Calculated properties

Formula & System & Functional & Remark & Result \\
\hline
Σ3 (110)/(114)[1-10] asymmetric tilt grain boundary in rock-salt TiN & - & LAK + Landauer transport & the same calculation in r2SCAN missed its lab check on pure metals' clean boundaries & specific resistance 1.50 fΩ m²; average electron reflection coefficient, incident from the (110) grain 65.7 %; average electron reflection coefficient, incident from the (114) grain 64.0 %; Landauer conductance divided by cross-sectional area 0.4336 ×10¹⁵ S/m² \\
Ge–O bond-breaking reaction between the F⁻ ion and Ge(OH)$_3$-OH under aqueous conditions & 3 additional explicit H₂O, etchant at 1 mol L⁻¹, associative reaction path & LC-ωPBE-D3(BJ)/SMD//B3LYP-D4 & this method missed its lab check; the change with temperature is unreliable & log10 k (Eyring, per bond, k in s⁻¹, 80 °C, 1 M etchant) -0.4 \\
non-crystalline InGaZnO$_4$ formed by cooling at 270 kelvin per picosecond & O atom (neighbours Ga at 1.87 Å (which has 5 O), In at 2.05 Å (5 O), In at 2.14 Å (6 O); 1.94 Å from the defect) at an O vacancy (charge +2; the missing O was bonded to 3 In; nearest metals In at 2.3 Å, In at 2.5 Å, In at 2.7 Å, In at 3.2 Å and Ga at 3.5 Å) & r2SCAN meta-GGA & not checked against measurements; a learned potential made the glass; without the cell's charged background, about 0.2 eV higher per unit of positive charge; with the core hole its sign may differ & O 1s binding energy shift without final-state effects, relative to the O average in the defect-free film -0.62 eV; O 1s binding energy shift in the initial-state approximation, relative to the same atom without the defect -0.56 eV \\
anatase-phase TiO$_2$ with 1 Ca substituted for Ti and 1 O atom removed in a cell of 12 formula units & most stable of the configurations tested, unstressed, monoclinic Cm & DD-PBE0 on r2SCAN+rVV10 geometries & not checked against measurements & computed E$_{gap}$ 4.16 eV \\
tetragonal O$_2$Zr & Ru in an interstitial position & DD-RSH-CAM & a lower state may be missing; this method missed its lab check on levels & emission FWHM at 300 K for electron capture in charge state +3 0.66 eV \\
reaction Mo((CH3)3CN)2(N(CH3)2)2* → Mo(CH3C(CH2)(CH3)N)((CH3)3CN)(N(CH3)2)2* + H* on Mo(321) & - & r2SCAN+rVV10//rev-vdW-DF2 & the same calculation in rev-vdW-DF2 missed its lab check & transition-state energy relative to the adsorbed reactant 0.58 eV; energy of the activated complex relative to the reactant in the gas phase -4.73 eV \\
neutral Fe atom interacting with a neutral Tc atom in vacuum & lowest-lying state found, measured from the free-atom dissociation limit & scalar-relativistic MP2 & not checked against measurements & E$_{int}$ at R = 0.3 Å 7323.0 eV; E$_{int}$ at R = 0.35 Å 4898.8 eV; E$_{int}$ at R = 0.4 Å 3412.9 eV; E$_{int}$ at R = 0.45 Å 2436.3 eV; E$_{int}$ at R = 0.5 Å 1782.2 eV; E$_{int}$ at R = 0.6 Å 988.8 eV \\
CH$_2$OH* → HCHO* + H* on Ir(211) & - & harmonic transition-state theory on RPBE//rev-vdW-DF2 & - & base-10 logarithm of the forward reaction rate constant in s⁻¹ at 200 °C 7.1; base-10 logarithm of the forward reaction rate constant in s⁻¹ at 300 °C 8.0; base-10 logarithm of the forward reaction rate constant in s⁻¹ at 400 °C 8.7; log10 of the reverse reaction rate per site in s⁻¹ at unit coverages and 300 °C 2.5 \\